According to r²SCAN, GaPt3Sc4 [R-3m, no. 166] (temperature: 1500, phases: crystal) has an AIMD crystal volume at 1500 K of 19.22 Å³ per atom.
According to r²SCAN, TaTi2Si2 [P4/mbm, no. 127] (temperature: 1500, phases: crystal) has an AIMD crystal volume at 1500 K of 15.82 Å³ per atom.